[HSE06] (110)-oriented MgZnSi2P4 surface (space group I-4, tetragonal), terminated by P over ZnSi, from the bulk band edges: VBM depth below vacuum = 6.15 eV
[r2SCAN] Cu3V0.5P1.5O8 (space group P-1, triclinic), disordered solid solution: formation energy per atom = -1.67 eV/atom
[HSE06] (001)-oriented orthorhombic SmVO3 surface, terminated by 2 O over O, from the bulk band edges (remark: 4f levels left out): electron affinity χ = 2.05 eV
[r²SCAN+rVV10 with HSE06 band edges] Si2Se (space group Cmcm, orthorhombic), Br replacing Se (BrSe): zero-phonon line (ZPL) for hole capture at q = 0 = 0.32 eV, Franck–Condon relaxation energy on hole trapping by the 0 charge state = 0.35 eV, average phonon energy for hole capture in charge state 0 = 25 meV, lower limit of the Huang-Rhys parameter for hole capture at q = 0 = 14.3, classical NMP hole-capture barrier (initial charge state 0) = 0.00 eV
[HSE06] Pb2ZrTiO6 (space group R3m), interstitial Cu: (+3/+2) CTL above the VBM = 0.51 eV, (+3/+2) CTL below the CBM = 3.39 eV, (+2/+1) CTL above the VBM = 1.93 eV, (+2/+1) CTL below the CBM = 1.97 eV
[r²SCAN+rVV10] Ba2N (space group R-3m), (0001) surface, ending in Ba over N: WF = 3.18 eV
[PBE0] monoclinic HfO2, In replacing Hf next to N replacing O (InHf–NO): (+4/+3) CTL above the VBM = 1.11 eV, (+3/+1) CTL above the VBM = 1.98 eV, (+1/-2) CTL above the VBM = 2.49 eV
[r²SCAN+rVV10 with HSE06 band edges] CsHoCdTe3 (space group Cmcm, orthorhombic), H in an interstitial position (H(i)) (remark: further charges may be stable; 4f levels left out): (+1/-1) CTL above the VBM = 0.95 eV, (+1/-1) CTL below the CBM = 1.25 eV
[r2SCAN] Zr3TiZn8 (space group R3m), (10-11) surface, ending in Zr over 3 Zn, Zr, Zn and Ti: WF = 3.90 eV
[r²SCAN with HSE06 band edges] Cu2HgGeSe2S2 (space group C2, monoclinic), Cu vacancy defect (VCu): acceptor ionization energy (0/-1) = 0.02 eV, (0/-1) CTL below the CBM = 0.74 eV
[DD-RSH-CAM] 3C-SiC (space group F-43m, cubic), W replacing Si (WSi): zero-phonon line for electron capture in charge state +2 = 1.30 eV, structural relaxation energy after a defect of charge +2 captures an electron = 0.36 eV, average phonon energy for electron capture in charge state +2 = 102 meV, lower-bound Huang-Rhys factor for capture of an electron by the defect with charge +2 = 3.5, classical barrier for electron capture by multiphonon emission at a center of charge +2 = 0.62 eV, luminescence peak if a centre of charge +2 captures an electron radiatively = 0.94 eV
[r2SCAN] (111)-oriented Cr3Pt surface (space group Pm-3n, cubic), terminated by a half layer of Pt over 3 Cr: half the trace of the surface stress tensor (tensile positive) = 0.2 N/m
[r²SCAN+rVV10 with HSE06 band edges] YSbS3 (space group P21/m), S vacancy, site 2e at 0.46 0.25 0.33 (remark: further charges may be stable): zero-phonon line for electron capture in charge state +1 = 0.84 eV, structural relaxation energy after a defect of charge +1 captures an electron = 0.71 eV, average phonon energy for electron capture in charge state +1 = 12 meV, lower-bound Huang-Rhys factor for capture of an electron by the defect with charge +1 = 60.6, classical barrier for electron capture by multiphonon emission at a center of charge +1 = 0.01 eV
[r²SCAN with HSE06 band edges] MgO (space group Fm-3m), interstitial O (remark: further charges may be stable): number of unpaired electrons in the +1 charge state = 1, number of unpaired electrons in the 0 charge state = 0.00, number of unpaired electrons in the -2 charge state = 0.00
[r²SCAN with HSE06 band edges] AgBS2 (space group R3c, rhombohedral), Be replacing B (BeB), at the allowed chemical potentials that minimize its formation energy (remark: further charges may be stable): formation energy with the Fermi level at midgap = 0.66 eV
[r2SCAN] Zn2InGaO5 (space group P63/mmc), (10-10) surface, ending in Zn2O3 over In2Ga2O4: surface formation energy = 1.09 J m-2
[r²SCAN+rVV10] KPb2Br5 (space group I4/mcm), (001) surface, ending in half a plane of K over 2 Br: half the trace of the surface stress tensor (tensile positive) = -0.1 N/m
[r2SCAN] ScCuGe (space group P-62m, hexagonal): nearest-neighbour Cu–Ge distance = 2.51 Å, nearest-neighbour Sc–Ge distance = 2.77 Å
[r2SCAN] YNiAl4Ge2 (space group R-3m), neutral Ge vacancy, Ge-rich: ΔE_f without atomic relaxation = 2.42 eV, ΔM_tot = 0.0 μB
[r2SCAN] rhombohedral LaAlO3, Ca replacing La next to N replacing O (CaLa–NO): binding energy E_b (> 0 is attractive) for Ca(La)⁻¹ + N(O)⁺⁴ -> (Ca(La)-N(O))⁺³ = 1.55 eV, binding energy E_b (> 0 is attractive) for Ca(La)⁻¹ + N(O)⁺³ -> (Ca(La)-N(O))⁺² = 1.03 eV, binding energy E_b (> 0 is attractive) for Ca(La)⁻¹ + N(O)⁰ -> (Ca(La)-N(O))⁻¹ = 0.03 eV, binding energy E_b (> 0 is attractive) for Ca(La)⁻¹ + N(O)⁻¹ -> (Ca(La)-N(O))⁻² = -0.21 eV
[HSE06] Na2LuMoO4(PO4) (space group Ibca), interstitial O (remark: further charges may be stable): (+2/+1) CTL above the VBM = 0.56 eV, (+2/+1) CTL below the CBM = 5.15 eV, (+1/0) CTL above the VBM = 1.51 eV, donor ionization energy (+1/0) = 4.20 eV, (0/-2) CTL above the VBM = 3.58 eV, (0/-2) CTL below the CBM = 2.13 eV
[r2SCAN] CuSbF6 (space group Fm-3m), (111) surface, ending in half a plane of Cu over 3 F: half the trace of the surface stress tensor (tensile positive) = -0.3 N/m
[r2SCAN] Sc3.75Al0.25C3 (space group I-43d), random alloy: formation energy per atom = -0.60 eV/atom
[r2SCAN] (112)-oriented LaCuGa3 surface (space group I4mm, tetragonal), terminated by Cu over LaGa2: WF = 3.66 eV
[r2SCAN] (110)-oriented Sc2Ti2O7 surface (space group C2/m, monoclinic), terminated by O over O and Sc, from the bulk band edges: VBM depth below vacuum = 8.02 eV
[r²SCAN+rVV10 with HSE06 band edges] Cd3BeTe4 (space group P-43m), interstitial Cd, in the growth that favours it most: formation energy with the Fermi level at midgap = 1.92 eV
[r²SCAN+rVV10] RhSbTe4 (space group P2/m, monoclinic): formation energy per atom = -0.26 eV/atom
[r2SCAN] (111)-oriented MgSc2O4 surface (space group Fd-3m, cubic), terminated by a half layer of Sc over Mg, from the bulk band edges: VBM depth below vacuum = 4.56 eV
[r²SCAN with HSE06 band edges] stannite Cu2ZnGeSe4, Pr at the Cu position, in the growth that favours it most (remark: further charges may be stable): formation energy with the Fermi level at midgap = 2.92 eV
[r²SCAN with HSE06 band edges] B-Ta2O5, Al in an interstitial position (Al(i)) (remark: further charges may be stable): (+3/+2) CTL above the VBM = 3.98 eV, (+3/+2) CTL below the CBM = 0.71 eV
[r²SCAN+rVV10] V2Se (space group P4/nmm, tetragonal): nearest-neighbour V–Se distance = 2.51 Å, closest V–V contact distance = 2.62 Å
[r2SCAN] (001)-oriented Ag3PO4 surface (space group C2/c, monoclinic), terminated by a half layer of Ag over Ag and O: half the trace of the surface stress tensor (tensile positive) = -0.5 N/m